HSE06@PBE predicts that monoclinic AlYN2 (C2/m) has a calculated VBM–CBM gap of 3.07 eV. HSE06@PBE predicts that rutile HfO2 (P42/mnm) has a calculated VBM–CBM gap of 5.77 eV. As measured, HfO2 (phase not stated) has a band gap of 6.0 eV (gate dielectric). PBE+U predicts that tetragonal Ti2PbBaO6 (I4mm) has a calculated VBM–CBM gap of 2.40 eV. HSEsol gives orthorhombic BiK2SbF12 (Cmmm) a calculated VBM–CBM gap of 5.22 eV.